Crystal  Case  Method  Remark  Adsorption energy, negative when adsorption is favourable [eV]
acetic acid adsorbed on α-cristobalite SiO2(101) with 4.9 OCH3 per nm²  associative (non-dissociative) adsorption at 0.61 nm⁻²  rev-vdW-DF2//r2SCAN+rVV10  not checked against measurements; distant slab atoms move, so it may depend on the cell's size  -0.50